Computed values

Within r2SCAN meta-GGA, H diffusion along the Σ11 [1-10] symmetric tilt boundary with a (113) boundary plane in fcc Rh (remark: this method missed its lab check) is found to have an energy of substitutional H relative to the lowest-energy H configuration there of 1.26 eV and an excess energy of H on an interstitial site over the most favorable H configuration there of 0.00 eV. Within RPBE, H grain-boundary diffusion in the (11-22)[1-100] symmetric tilt GB of HCP Ru (remark: the same calculation in r2SCAN missed its lab check) is found to have an energy of substitutional H relative to the lowest-energy H configuration there of 1.85 eV and an excess energy of H on an interstitial site over the most favorable H configuration there of 0.00 eV. Within r2SCAN meta-GGA, H diffusion along the coincidence interface of Rh(111) with Al-terminated α-Al2O3(0001) (matched at 3:1 surface cells, rotated by 30°, Al2O3 strained by -2.2% and -2.2%) (remark: this method missed its lab check; an idealized interface; the cell's two interfaces act on each other across the thin layer) is found to have an energy of substitutional H relative to the lowest-energy H configuration there of 0.55 eV and an excess energy of H on an interstitial site over the most favorable H configuration there of 0.00 eV. in-plane H diffusion at the Rh(111)/TiN(111) coincidence interface (N-terminated TiN) (matched at 16:13 surface cells, rotated by 13.9°, TiN strained by -0.4% and -0.4%) was studied in DFT (PBEsol) (remark: the same calculation in r2SCAN missed its lab check; an idealized interface), where its energy of substitutional H relative to the lowest-energy H configuration there equals 0.26 eV and its excess energy of H on an interstitial site over the most favorable H configuration there equals 0.00 eV.